Simulation summary

Formula	Symmetry	Method	E_form [eV/atom]
CdBe3S2Te2	Pm	PBEsol	-0.57